First-principles data

According to RPBE, Si-site As at the (111) twin boundary in NiSi (MnP structure type) (1.14 nm² per solute atom) (remark: not checked against measurements; the cut leaves faces that lie above the crystal's plain ones) has a Rice-Wang change in the work of separation per solute atom (negative if embrittling) (solute left where the cleavage finds it) of -0.83 eV.
According to r2SCAN-D4//ωB97X-D3(BJ), the CO⁺ + Mn(CF3)(CO)3 + 2e⁻ fragmentation channel of gas-phase Mn(CF3)(CO)4 under electron impact (remark: not checked against measurements) has a thermochemical threshold energy at 0 K of 15.48 eV.
According to harmonic transition-state theory on r2SCAN+rVV10//rev-vdW-DF2, the reaction SiH3N(CH3)2* → N(CH3)2* + SiH3* on Si-terminated Mo3Si(110) precovered with 8.9 Si per nm² (1.35 nm² cell) (remark: the same calculation in rev-vdW-DF2 missed its lab check on clean surfaces' barriers; may be too fast, as any rise to the separated fragments isn't counted) has a log10 of the forward rate constant in s⁻¹ (200 °C) of 11.3, a log10 of the forward rate constant in s⁻¹ (300 °C) of 11.5, a log10 of the forward rate constant in s⁻¹ (400 °C) of 11.7 and a log10 of the reaction probability per collision from the gas (300 °C) of 0.0.
According to RPBE//rev-vdW-DF2, the reaction Ru(CO)4* → Ru(CO)3* + CO* on Ru/Si-terminated CsCl-type RuSi(110) precovered with 10.3 H per nm² (lateral cell area: 0.97 nm²) (remark: the layer rearranges into a higher form than its reference, and a lower one may exist; only an estimate, as no saddle converged) has an energy of the transition state relative to the gas-phase reactant of -1.25 eV.
According to HISS, a vacancy of Cd in zinc-blende CdTe [F-43m] (net spin 1 μB at charge -1 and 0 μB at charge -2) (remark: one charge is never the lowest (negative U); such values missed their lab check) has an effective phonon energy (charge -1, along the -1/-2 configuration coordinate) of 7 meV, a relaxation energy (charge -2, from the geometry of charge -1) of 0.42 eV, a Huang Rhys factor (charge -2, from the geometry of charge -1) of 53, an effective phonon energy (charge -2, along the -1/-2 configuration coordinate) of 7 meV and an emission width at 0 K (electron capture at charge -1) of 0.15 eV.
According to PBEsol, the Σ51 (117)[1-10] symmetric tilt grain boundary in fcc Cu (0 K tensile test normal to the GB at fixed cross section, bicrystal model with 48 sites, 2.5 Å smallest width and 12 Å GB spacing, plane waves up to 450 eV, elongation relative to the clean bicrystal, tension positive) has a normal stress (at 0% strain) of -0.2 GPa, a normal stress (at 3% strain) of 5.4 GPa, a normal stress (at 6% strain) of 10.0 GPa, a normal stress (at 9% strain) of 13.9 GPa, a normal stress (at 12% strain) of 17.1 GPa and a normal stress (at 15% strain) of 17.9 GPa.
At the optB88-vdW//rev-vdW-DF2 level, the reaction Cu(P(CH3)3)(Cp)* → Cu(cyclo[CCHCHCHCH])(P(CH3)3)* + H* on Al/Cu-terminated η2-CuAl(001) (axes b < c < a) (remark: the same calculation in rev-vdW-DF2 missed its lab check) shows an activation barrier from the adsorbed reactant of 1.12 eV and an energy of the transition state relative to the gas-phase reactant of -0.94 eV.
At the r2SCAN on HSE06 geometries level, a La atom occupying a Zr lattice site next to a F atom occupying an O lattice site in zircon-type ZrSiO4 (charge -1, spin 1/2, about Cs symmetry, nucleus: O with 1 Si at 1.62 Å and 2 Zr at 2.06 to 2.35 Å, 2.35 Å from the atom with the most spin) (remark: this charge is never the stable one; in a test radical the isotropic part was over 25% off the all-electron value) shows an isotropic ¹⁷O hyperfine coupling a of 0.25 MHz and an axial ¹⁷O hyperfine coupling b (A∥ = a + 2b) of -0.70 MHz.
At the r2SCAN+rVV10 level, the clean Mo(211) surface after uptake of 2.1 N atoms/nm² (A = 0.97 nm² per surface cell) (remark: its electronic state is in doubt; r2SCAN+rVV10's magnetism here may be an artefact; this method missed its lab check on level shifts) shows a work function of 4.26 eV and a change in work function from the unmodified surface of 0.07 eV.
According to r2SCAN + harmonic transition-state theory, interstitial N diffusion in Ni3Al (trinickel aluminide) [Pm-3m, cubic] (remark: not checked against measurements; run without spin, though r2SCAN would give the crystal moments) has a log10 of the diffusivity in m²/s (100 °C) of -36.4, a log10 of the diffusivity in m²/s (400 °C) of -22.5, a log10 of the diffusivity in m²/s (800 °C) of -16.0, an activation energy of diffusion (Arrhenius slope at 400 °C) of 2.32 eV and a log10 of the diffusion prefactor D0 in m²/s (400 °C) of -5.1.
At the r2SCAN level, Y on Al's site next to Zr on Al's site in α-Al2O3 [R-3c] (in its lowest form at each charge) (remark: not checked against measurements) shows a relaxation volume (charge -1, Fermi level at the valence band top) of 29.3 Å³ and a relaxation volume (charge -1, Fermi level at the conduction band bottom) of 21.4 Å³.
According to binary-encounter-Bethe (BEB) theory on G0W0 levels//ωB97X-D3(BJ), gaseous CuCl(SMe2) (name: chloro(dimethyl sulfide)copper) (remark: not checked against measurements) has a total electron-impact ionization cross section at 70 eV of 16.0 Å², a total electron-impact ionization cross section at 100 eV of 16.1 Å², a total electron-impact ionization cross section at 200 eV of 13.7 Å², a total electron-impact ionization cross section at 500 eV of 8.68 Å² and a total electron-impact ionization cross section at 1000 eV of 5.46 Å².